Calculated properties

Within PBEsol, tetragonal Li$_{2}$InGaTe$_{4}$ (space group #82) is found to have a direction-averaged hole mass m$_{h}$ (harmonic mean) of 0.360 m₀, a shear modulus (VRH average) of 11.28 GPa, a polycrystalline Young's modulus (Hill) of 29.80 GPa, a maximum phonon frequency at Γ (simulation cell) of 333.7 1/cm, a LiGaTe$_{2}$–LiInTe$_{2}$ mixing energy (I$\bar{4}$2d endmembers as reference) of 1.195 meV/atom and a Poisson's ratio from the Hill-averaged bulk and shear moduli of 0.321.

AuAgCd2 (space group Fm-3m) was studied in PBEsol, where its ρ$_{calc}$ equals 12.07 g/cc, its mean distance to the closest neighbouring atom equals 2.871 Å, its lattice parameter along the a axis equals 6.631 Å and its ⟨d⟩ from the Cd site to its 8 NNs equals 2.871 Å. In experiments on it, a = 6.646 Å (Heusler, 24.82 Ag, 25.11 Au, 50.07 at.% Cd).